Simulation summary

Crystal & Symmetry & System & Functional & Result & observed \\
\hline
Tb$_{2}$C$_{2}$Te & C2/c & temperature: 300, grain: 20, mass of: Tb, mass: 138.9 & Boltzmann equation in r2SCAN, with Tb's mass set to 138.9 & average phonon linewidth-to-frequency ratio at room temperature from the r2SCAN Boltzmann transport equation with the mass of one element modified 2.32 %; wave-like tunneling fraction of the lattice thermal conductivity at room temperature from the Boltzmann transport equation in r2SCAN with the mass of one element altered 5.25 %; r2SCAN BTE 4ph share of heat-carrying phonon scattering at room temperature with mass substitution on one element 12.4 %; mean free path above which phonons carry half of the heat at room temperature (Boltzmann transport equation, r²SCAN, altered mass for one element) 11.1 nm & - \\
InSiTe$_{3}$ & R-3 & temperature: 600, bands: hse06, carriers: electrons, doping: 19 & strained cells' stresses (r2SCAN+rVV10) & longitudinal modulus used as AMSET input 47 GPa & - \\
δ-AlO(OH) & Pmn2$_{1}$ & - & r²SCAN & ΔH$_{f}$ -2.48 eV per atom & Al2O3(H2O) (boehmite, Cmcm): formation enthalpy -1974.8 kJ/mol, or -2.5584 eV/atom (298 K) \\
CsBaCoF$_{6}$ & F-43m & - & r2SCAN+U & total (electronic + ionic) dielectric constant 12.7 & - \\
Ga$_{8}$BiAs$_{7}$ & F-43m & - & r²SCAN & bulk elastic modulus 67 GPa & - \\
FeVO$_{4}$-I & - & - & r2SCAN+U & magnetization M 0.00 μB per atom & - \\
TaNb2In & Cmmm & - & r²SCAN & average volume per atom 18.9 Å³/atom & - \\
Y$_{2}$SiTe & R-3m & (10-14) facet & r2SCAN+rVV10 & WF 4.00 eV & - \\
KSrN$_{4}$ & I4$_{1}$/amd & (101) facet & r2SCAN+rVV10 & γ$_{surf}$ 0.45 J/m^2 & - \\
ScAg$_{5}$ & C2/m & spin-orbit: if heavy & r²SCAN & logarithmic average phonon frequency ω$_{log}$ 11.6 meV; product λ⟨ω²⟩ of EPC constant and mean square phonon frequency in r2SCAN, with any SOC correction 59 meV² & - \\
FePd$_{5}$ & Cmmm & - & phonons alone in PBEsol, with the spins held in order, at 300 K & phonon-limited electrical resistivity at room temperature 5.18 μΩ·cm; phonon-limited electron mean free path at room temperature 36.8 nm & - \\
RhAuBi4 & P4/mmm & - & r2SCAN+rVV10 & E$_{p}$,mid/E$_{p}$,max of the three principal plasma energies 1; solar absorptivity of a planar surface 35 %; T$_{vis}$ (daylight, 10 nm thick film) 20 %; plasmonic quality factor −ε$_{1}$/ε$_{2}$ at 633 nm 0.19; optical reflectance for 633 nm light 61 %; difference in reflectivity between polarization directions at a wavelength of 633 nm 1 points & - \\